Simulation summary

## Y4Ta12O35S (space group Cm), temperature: 300
PET-OMAD, anharmonic (SCPH), static frequency at 300 K, on a structure that the potential relaxed and DFT didn't results
static frequency of the lowest Γ-point optical phonon at 300 K from SCPH with a machine-learned potential: 49 1/cm